DFT results

crystal  system  functional  remark  result
Ta(CH₃)Cl₄* + H* -> TaCl₄* + CH₄* step on the Al-terminated Al₃Ta(110) slab  -  harmonic transition-state theory on rev-vdW-DF2  this method missed its lab check on barriers; the program warned about an electronic state  log10 of the backward rate constant in s⁻¹ (300 °C, per site at unit coverages) -5.2
AlCl₃* + CoCl₂* → AlCl₄* + CoCl* step on the (110) surface of CoAl with mixed Al/Co termination  -  harmonic transition-state theory on optB88-vdW//rev-vdW-DF2  the same calculation in rev-vdW-DF2 missed its lab check on barriers; a bond is so stretched that an adsorbate may be little more than its pieces; the program warned about an electronic state; only an estimate, as no saddle converged  log10 of the backward rate constant in s⁻¹ (300 °C, per site at unit coverages) -2.1
step in which adsorbed MoCl₄ and adsorbed SiI₃ react to give adsorbed MoCl₃ and adsorbed SiClI₃ on Si-terminated tetragonal MoSi₂(112)  -  harmonic transition-state theory on r2SCAN+rVV10//rev-vdW-DF2  the same calculation in rev-vdW-DF2 missed its lab check on barriers; an adsorbate has partly split; the surface itself rearranges; further bonds break past the saddle  log10 of the backward rate constant in s⁻¹ (300 °C, per site at unit coverages) -7.2
decomposition of surface-bound MoI₃ to surface-bound MoI₂ and iodine adatom on Mo(321)  -  harmonic transition-state theory on rev-vdW-DF2  this method missed its lab check on barriers  log10 of the backward rate constant in s⁻¹ (300 °C, per site at unit coverages) 9.9
the reaction Ti(CH3)Cl3* + SiCl3* → Ti(CH3)Cl2* + SiCl4* on Si-terminated C54-TiSi2(111)  -  harmonic transition-state theory on rev-vdW-DF2  this method missed its lab check on barriers; a pose that displaces a surface atom is lower; only an estimate, as no saddle converged  log10 of the backward rate constant in s⁻¹ (300 °C, per site at unit coverages) 9.0
surface dissociation of adsorbed Br₂ to 2 adsorbed Br atoms on the silicon-terminated (101̄2) facet of TaSi₂  -  harmonic transition-state theory on RPBE//rev-vdW-DF2  the saddle is mainly another motion than the bond's breaking; a reactant or product has no intact minimum  log10 of the backward rate constant in s⁻¹ (300 °C, per site at unit coverages) -9.8
bond-breaking step O₃* → O₂* + O* on oxygen-precovered rhodium (111), 6.0 O nm⁻²  cell cross-section 1.01 nm^2  harmonic transition-state theory on optB88-vdW//rev-vdW-DF2  the same calculation in rev-vdW-DF2 missed its lab check on clean surfaces' barriers  log10 of the backward rate constant in s⁻¹ (300 °C, per site at unit coverages) -4.3; log10 of the reaction probability per collision from the gas (300 °C, if the layer doesn't block it) 0.0
decomposition of surface-bound SiH₄ to surface-bound SiH₃ and hydrogen adatom on Ru(101̄1)  -  harmonic transition-state theory on RPBE//rev-vdW-DF2  a stray imaginary mode, so a lower structure may lie near; it probably has a faster way to split; no saddle was found on the path; further bonds break past the saddle  log10 of the backward rate constant in s⁻¹ (300 °C, per site at unit coverages) 6.4; log10 of the reaction probability per collision from the gas (300 °C) 0.0
surface decomposition of CCCC(CF₂)O* to CCCC(CF)O* + F* on the Al termination of θ-CuAl₂(001)  -  harmonic transition-state theory on RPBE//rev-vdW-DF2  the surface itself rearranges  log10 of the backward rate constant in s⁻¹ (300 °C, per site at unit coverages) -5.4
CH₃C(CH₂)CH₃ ligand transfer from adsorbed Ti(CH₃C(CH₂)CH₃)Cl₃ to the Al-terminated γ-TiAl(110) surface to leave adsorbed TiCl₃  -  harmonic transition-state theory on RPBE//rev-vdW-DF2  may include the slab's own magnetism  log10 of the backward rate constant in s⁻¹ (300 °C, per site at unit coverages) 3.6
reaction CH* → C* + H* on Si-terminated TiSi(210) (axes b < c < a)  -  harmonic transition-state theory on rev-vdW-DF2  this method missed its lab check on barriers; the surface itself rearranges  log10 of the backward rate constant in s⁻¹ (300 °C, per site at unit coverages) 7.2
the reaction CH3CH2CH3* → CH3CH2CH2* + H* on Ir(211)  -  harmonic transition-state theory on RPBE//rev-vdW-DF2  -  log10 of the backward rate constant in s⁻¹ (300 °C, per site at unit coverages) 4.3; log10 of the reaction probability per collision from the gas (300 °C) -8.0
formation of Al(C₂H₅)₂* and CH₃CH(CH₃)O* from Al(CH₃CH(CH₃)O)(C₂H₅)₂* on the Al₃Ti(110) surface terminated by aluminum  -  harmonic transition-state theory on rev-vdW-DF2  this method missed its lab check on barriers; only an estimate, as no saddle converged; a reactant or product has no intact minimum  log10 of the backward rate constant in s⁻¹ (300 °C, per site at unit coverages) 8.5
surface reaction NH₃(ads) + F(ads) → NH₂(ads) + HF(ads) on Mo/N-terminated β-Mo₂N(001)  -  harmonic transition-state theory on r2SCAN+rVV10//rev-vdW-DF2  the same calculation in rev-vdW-DF2 missed its lab check on barriers  log10 of the backward rate constant in s⁻¹ (300 °C, per site at unit coverages) 11.9
reaction Ni(CH2CHCH2)(Cp)* + O* → Ni(cyclo[CCHCHCHCH])(CH2CHCH2)* + OH* on Ni(111)  -  harmonic transition-state theory on optB88-vdW//rev-vdW-DF2  the same calculation in rev-vdW-DF2 missed its lab check on barriers  log10 of the backward rate constant in s⁻¹ (300 °C, per site at unit coverages) -8.0
surface reaction Al(CH₃)Br_ads → AlBr_ads + CH₃_ads over W(110)  -  harmonic transition-state theory on RPBE//rev-vdW-DF2  the barrier may be far too high, as the path may not begin at the reactant's lowest pose; no saddle, as the path falls straight to the products  log10 of the backward rate constant in s⁻¹ (300 °C, per site at unit coverages) 8.3
surface reaction CHOH* → COH* + H* on the Si-terminated PtSi(011) surface (axes b < a < c)  -  harmonic transition-state theory on RPBE//rev-vdW-DF2  the surface itself rearranges  log10 of the backward rate constant in s⁻¹ (300 °C, per site at unit coverages) 2.6
surface reaction B2(ads) → 2 B(ads) on Si-terminated WSi₂(112) (tetragonal phase)  -  harmonic transition-state theory on rev-vdW-DF2  this method missed its lab check on barriers; an adsorbed atom has sunk below the surface; the surface itself rearranges; the barrier may be too low, as DFT didn't follow the whole path  log10 of the backward rate constant in s⁻¹ (300 °C, per site at unit coverages) 1.0
elementary step *Si₃H₈ → *SiH₃SiH₂SiH₂ + *H on the Ni/Si-terminated (010) facet of NiSi in the cell setting with b < a < c  -  harmonic transition-state theory on rev-vdW-DF2  this method missed its lab check on barriers; the barrier may be too low, as DFT didn't follow the whole path  log10 of the backward rate constant in s⁻¹ (300 °C, per site at unit coverages) 7.3; log10 of the reaction probability per collision from the gas (300 °C) 0.0